bond scission of adsorbed RuH(PF2)(PF3) that gives Ru(PF2)(PF3)* and H* on ruthenium (0001) by r2SCAN+rVV10//rev-vdW-DF2 (remark: this method puts whole depositions too far uphill) -> ΔrE for separately adsorbed species -0.36 eV